DFT results

We ran DFT (r2SCAN) on the (11-20) trigonal Li2UN2 surface [P-3m1] (film thickness 6.9 Å) and found that its DOS within ~0.2 eV of E_F is 0.331 states/eV per atom, its degree of spin polarisation around E_F is 100 % and its maximum atom-resolved spin moment is 1.565 Bohr magnetons.
We ran hybrid DFT (HSE06) on the neutral point defect P_Ga in orthorhombic Ga2Al3P3Sb2 [Imm2] (30 atoms/cell) and found that its calculated largest energy gap near the Fermi level is 0.729 eV and its calculated E_LUMO − E_HOMO is 0.729 eV.
We ran hybrid DFT (HSE06) on the (100) surface of Ag3AsS4 [Pmn21] (15.5 Å film) and found that its calculated band-gap energy is 2.17 eV.
We ran DFT (r2SCAN) on the (11-20) surface of PtPd2Te3Se3 [P3m1] (3.9 Å film) and found that its E_surf is 0.45 J m⁻².
When the point defect Ag_Cu in orthorhombic Pd5CuIn2 [Pbam] (1 of 4 replaced) is calculated with DFT (LDA) (remark: doubtful: it includes the strain energy of another functional's geometry), the substitution energy is 0.05 eV.
We ran DFT (r2SCAN) on a neutral Sc vacancy (13-fold site) in Sc5Pd4Ge6 [C2/m] (30-atom cell, from the pure elements) and found that its formation energy is 3.46 eV.
When tetragonal Y2TaBiO8 [I-4m2] is calculated with TASK (remark: doubtful), the electron effective mass is 0.99 m0.
When the (100) surface of ZrAu2Al2 [P4/nmm] (8.1 Å film) is calculated with DFT (r2SCAN), the calculated band-gap energy is 0.00 eV.
We ran hybrid DFT (HSE06) on the point defect Lu_Mn in τ-MnAl (1 of 16 replaced) (remark: doubtful) and found that its M_tot per cell is 51.58 Bohr magnetons.
When the (10-10) surface of RhPd [P-3m1] (9.4 Å film) is calculated with DFT (r2SCAN), the mean distance to the closest neighbouring atom is 2.655 Å, the film thickness measured between the outermost atomic centers is 7.830 Å and the shortest nearest-neighbor distance is 2.587 Å.
When the (11-20) trigonal PtSbSe surface [P3m1] (film thickness 3.9 Å) is calculated with DFT (r2SCAN), the E_vac − E_F is 4.86 eV.
When a neutral Al-on-Sc antisite in ScCoAl5 [P4/mmm] (28-atom cell, from the pure elements) is calculated with hybrid DFT (HSE06) (remark: doubtful: it includes the strain energy of another functional's geometry), the formation energy is 3.19 eV.
When the point defect Zn_Al in cubic WAl12 [Im-3] (1 of 24 replaced) is calculated with TM (remark: doubtful: it includes the strain energy of another functional's geometry), the substitution energy is 0.38 eV.
When the point defect Cr_Sc in orthorhombic perovskite YScO3 (1 of 8 replaced) is calculated with hybrid DFT (HSE06), the calculated largest energy gap near the Fermi level is 4.976 eV, the calculated E_LUMO − E_HOMO is 4.976 eV, the M_tot per cell is 3 Bohr magnetons and the maximum atom-resolved spin moment is 2.605 Bohr magnetons. Experimentally, YScO3 (amorphous) has a band gap of 6.0 eV (film).
When the neutral point defect V_C (next to 3 Hf and 3 Sc) in trigonal Sc3HfC2S2 [P3m1] (32 atoms/cell) is calculated with DFT (r2SCAN), the DOS within ~0.4 eV of E_F is 0.279 states/eV per atom.
When MnCuFeGe3 [Imma] is calculated with SOGGA (remark: doubtful: it includes the strain energy of another functional's geometry), the enthalpy of formation is -0.08 eV per atom.
We ran r²SCAN+rVV10 on a neutral Mg-on-Mn antisite (site 1 of 2) in MgMn2P2O8F2 [P1] (30-atom cell, from the pure elements) (remark: doubtful: it includes the strain energy of another functional's geometry) and found that its formation energy is -1.72 eV.
When Ru substituting for Ag in alpha′-Ag3In [Pm-3m] (1 in 24) is calculated with DFT (r2SCAN), the DOS within ~0.4 eV of E_F is 0.353 states/eV per atom.
We ran DFT (r2SCAN) on a neutral N interstitial in TiNbZn2 [P4/mmm] (32-atom cell) and found that its DOS within ~0.4 eV of E_F is 0.586 states/eV per atom.
When Be3Se2S [C2/m] is calculated with sX-LDA, the calculated band-gap energy is 3.69 eV.
We ran DFT (r2SCAN) on the (11-20) rhombohedral B5P2AsSb2 surface [R3m] (film thickness 6.9 Å) and found that its VBM depth below vacuum is 5.26 eV.
We ran DFT (r2SCAN) on the neutral point defect Zr_Ti (site 1 of 4) in trigonal ZrTi4NbN6 [P3m1] (48 atoms/cell) and found that its average outward breathing displacement of the defect's nearest neighbours is 0.067 Å.
We ran HISS on the (10-10) trigonal BaV2CoO8 surface [P-3] (film thickness 13.4 Å) and found that its VBM depth below vacuum is 9.13 eV.
When the (100) matlockite-type BaFCl surface [P4/nmm] (film thickness 10.9 Å) is calculated with SevenNet-l3i5 (machine-learned potential), the E_surf is 0.37 J m⁻².